Calculated properties

crystal & space group & method & enthalpy of formation [eV/atom] \\
\hline
Cs3Cl2Br & Immm & PBE & -2.0 \\